{"compound": "(11-20)-oriented trigonal KMgSbCl6 surface", "space_group": "P312, trigonal", "system": "slab thickness = 13.4 Å", "method": "HSE06", "computed direct gap E_g,dir [eV]": 4.315}
{"compound": "Sr2CuP2O8", "space_group": "C2/m", "system": "(001) surface, 6.3 Å film", "method": "SevenNet-l3i5 (machine-learned potential)", "remark": "not the ground state", "specific surface energy [J/m^2]": 0.4}
{"compound": "Mg2Cr2O7", "system": "(110) film, about 15 Å thick, orientation given in the ordered crystal's axes, with sulfur in place of the outermost oxygen", "method": "HISS", "remark": "doubtful: the cells may be in different spin or electronic states, so their differences needn't come from the stated change", "electron affinity χ [eV]": 5.9}
{"compound": "(001)-oriented orthorhombic Ti2In surface", "space_group": "Cmcm, orthorhombic", "system": "slab thickness = 12.0 Å", "method": "HSEsol", "computed band gap E_g [eV]": 0.0}
{"compound": "La3AlO", "space_group": "Pm-3m", "system": "neutral La vacancy, 40-atom cell", "method": "PBEsol", "electronic DOS in a window of about ±0.4 eV centered on the Fermi energy [states/eV per atom]": 0.690}
{"compound": "(111)-oriented cubic Zr6In2N surface", "space_group": "Fm-3m, cubic", "system": "slab thickness = 5.1 Å", "method": "HSE06", "computed band gap E_g [eV]": 0.0}
{"compound": "monoclinic MnVSe3", "space_group": "Pm, monoclinic", "system": "neutral Se monovacancy (v_Se) (next to 3 Mn and 1 V), cell size N_atoms = 30", "method": "r2SCAN", "maximum local spin moment [Bohr magnetons]": 4.216}
{"compound": "Rb3RhCl2F4", "space_group": "C2/m", "method": "rev-vdW-DF2", "remark": "doubtful: it includes the strain energy of another functional's geometry", "heat of formation [eV atom⁻¹]": -2.1}
{"compound": "HfMo2O8", "system": "neutral O monovacancy (V_O) (2-fold site) in a sheet, cell size N_atoms = 33", "method": "TASK", "computed maximum gap around the Fermi energy [eV]": 2.671, "computed energy gap between occupied and unoccupied states [eV]": 1.702}
{"compound": "ZnTe", "system": "substitutional Pt impurity at the Zn site (Pt_Zn), 1 out of 16", "method": "GAM", "remark": "doubtful", "net spin magnetisation per cell [Bohr magnetons]": 0.247, "maximum local spin moment [Bohr magnetons]": 0.080}
{"compound": "monoclinic CoPd3Ni4", "space_group": "C2/m, monoclinic", "system": "substitutional Fe impurity at the Co site (Fe_Co), 1 out of 4", "method": "HSE06", "remark": "doubtful: the cells may be in different spin or electronic states, so their differences needn't come from the stated change", "electronic DOS in a window of about ±0.4 eV centered on the Fermi energy [states/eV per atom]": 0.311, "spin polarization around the Fermi energy [%]": -31.77, "net spin magnetisation per cell [Bohr magnetons]": 28.17}
{"compound": "cubic RbBaRhF6", "space_group": "F-43m, cubic", "system": "substitutional Ca impurity at the Rb site (Ca_Rb), 1 out of 4", "method": "r2SCAN+D3(BJ)-ATM", "net spin magnetisation per cell [Bohr magnetons]": 1, "maximum local spin moment [Bohr magnetons]": 0.197}
{"compound": "(100)-oriented tetragonal ScCoBN surface", "space_group": "P4/nmm, tetragonal", "system": "slab thickness = 8.2 Å", "method": "PBEsol", "electronic DOS in a window of about ±0.2 eV centered on the Fermi energy [states/eV per atom]": 0.468}
{"compound": "monoclinic Ca2YAgSe4", "space_group": "P2/m, monoclinic", "system": "neutral Ag on the Ca site (Ag_Ca) (site 1 of 2), 32-atom supercell, elemental reference states", "method": "HSE06", "remark": "doubtful: it includes the strain energy of another functional's geometry", "E_form [eV]": 4.9}
{"compound": "triclinic In2AlBSb4", "space_group": "P1, triclinic", "system": "neutral In on the Al site (In_Al), cell size N_atoms = 32", "method": "r2SCAN", "mean radial shift ⟨Δr⟩ of the defect's first neighbours (negative if inward) [Å]": 0.115, "greatest distance moved by any host atom [Å]": 0.140}
{"compound": "monoclinic MgPdAuZn5", "space_group": "C2/m, monoclinic", "method": "PBEsol", "remark": "doubtful", "enthalpy of mixing ΔH_mix from the Immm end members MgPd2Zn5 and MgAu2Zn5 [meV atom⁻¹]": 4.746}
{"compound": "(11-20)-oriented rhombohedral KGdS2 surface", "space_group": "R-3m, rhombohedral", "system": "slab thickness = 8.1 Å", "method": "HISS", "electron affinity χ [eV]": 1.9}
{"compound": "tetragonal RuPt2CuAl8", "space_group": "P422, tetragonal", "system": "neutral Pt monovacancy (V_Pt) (next to 8 Al and 2 Cu), cell size N_atoms = 24", "method": "HSE06", "electronic DOS in a window of about ±0.4 eV centered on the Fermi energy [states/eV per atom]": 0.344}
{"compound": "(001)-oriented monoclinic Cr2Rh3Pt4 surface", "space_group": "C2/m, monoclinic", "system": "slab thickness = 22.9 Å", "method": "LDA", "remark": "not the ground state", "electron work function [eV]": 4.8}
{"compound": "tetragonal MgAg2SnSe4", "space_group": "I-4, tetragonal", "system": "substitutional Cd impurity at the Ag site (Cd_Ag) (site 2 of 2), 1 out of 8", "method": "r2SCAN", "unit-cell parameter a [Å]": 6.119, "length of lattice vector c [Å]": 11.86, "average distance from the impurity site to the 4 nearest atoms [Å]": 2.665, "volume change per atom [%]": 1.234}
{"compound": "(11-20)-oriented rhombohedral LaYBi2 surface", "space_group": "R-3m, rhombohedral", "system": "slab thickness = 11.3 Å", "method": "PBEsol", "electronic DOS in a window of about ±0.2 eV centered on the Fermi energy [states/eV per atom]": 0.394}
{"compound": "monoclinic PtS2Cl2", "space_group": "C2/m, monoclinic", "method": "rVV10", "remark": "doubtful", "directional harmonic mean hole mass ⟨1/m_h*⟩⁻¹ [m_0]": 1.143}
{"compound": "monoclinic HfTiMo2N4", "space_group": "C2/m, monoclinic", "system": "neutral Hf on the Ti site (Hf_Ti), cell size N_atoms = 32", "method": "PBEsol", "remark": "doubtful: it relaxed to a cell whose proportions differ from the given one's by over 8%", "electronic DOS in a window of about ±0.4 eV centered on the Fermi energy [states/eV per atom]": 0.369}
{"compound": "tetragonal Zr4PtAg", "space_group": "P4/mmm, tetragonal", "method": "EAM (force field)", "atomic volume [Å^3/atom]": 21}